Task: estimate the PET-OMAD-S (machine-learned potential) result for Lu2Sc2InGa2N7 (Imm2) (remark: without LO-TO splitting).
Answer: maximum zone-center phonon frequency (no LO-TO splitting) 628 cm-1

Task: estimate the GGA-PBEsol result for Cd2ZnTe3 (P3m1).
Answer: mean atomic volume 32.2 Å³ per atom

Task: estimate the PW91 result for CdZn5S3Se3 (Cm) ((100)-plane biaxial strain: +3%).
Answer: electron band mass 0.13 m_e

Task: estimate the r2SCAN+rVV10 result for Pb2SnZr3O9 (P-3m1).
Answer: electron band mass 0.31 m_e